Computed values

With DFT (r2SCAN), we obtain for the Cr–C complex ($\mathrm{Cr_{i}}$–$\mathrm{C_{Si}}$) in diamond cubic Si (charge 0, Cs symmetry, local vibrational mode: the 2nd highest of 2 found about its light atoms) (remark: further local modes may be missing) a harmonic wavenumber of 641 cm-1, a harmonic wavenumber (64-site cell, one k-point) of 628 cm-1 and a harmonic wavenumber (¹³C in place of ¹²C at the defect's C) of 622 cm-1. With r²SCAN+rVV10, we obtain for the band of the bend of OH bonded to two Hf (mixed with the rock of CH3 bonded to Si; the lower in wavenumber of 2 such; one mode per cell) at the reacting site after the step O-H* + SiMe3Cl → O-SiMe3* + HCl on hydroxylated m-HfO$_{2}$($\bar{1}$11) surface (OH coverage: 2.3 nm⁻² terminal, 2.3 nm⁻² bridging) (1.3 nm² cell) (remark: such values missed their lab check in r2SCAN+rVV10; the product may have lower forms) a harmonic wavenumber of 747 cm-1 and a harmonic wavenumber with D in place of H of 555 cm-1. With rev-vdW-DF2, we obtain for the band of the Si-H stretch of SiH bonded to two Cl and O (one mode per cell) at the reacting site before the step O-SiHCl2* + H2O → O-SiHCl(OH)* + HCl (earlier: SiHCl3 binds at O-H and loses Cl as HCl) on amorphous SiO$_{2}$ slab bearing 4.1 OH per square nanometer of surface (1.5 nm² cell) (remark: such values missed their lab check in r2SCAN+rVV10; one small patch, and a learned potential made the glass) a harmonic wavenumber of 2254 cm-1. Calculations on Mg on the Si site in β-Si$_{3}$N$_{4}$ (charge -1, Cs symmetry, local vibrational mode: the 3rd highest of 3, mostly of atoms other than the defect's Mg, in a phonon gap) with HSE06 at r²SCAN's lattice (remark: its lab check passed, but had no case like this; may lie within the host's longitudinal optical band) yield a harmonic wavenumber of 753 cm-1. With PBEsol at r²SCAN's lattice, we obtain for the H–P complex ($\mathrm{H_{i}}$–$\mathrm{P_{C}}$) in 4H-SiC (No. 186) (4H polytype, charge 0, Cs symmetry, local vibrational mode: the 2nd highest of 3) a harmonic wavenumber of 1410 cm-1. With PBEsol at r²SCAN's lattice, we obtain for the H–F complex ($\mathrm{H_{i}}$–$\mathrm{F_{O}}$) in alpha-Al$_{2}$O$_{3}$ (charge 0, C1 symmetry, local vibrational mode: the highest of 3) a harmonic wavenumber (80-site cell, one k-point) of 1741 cm-1.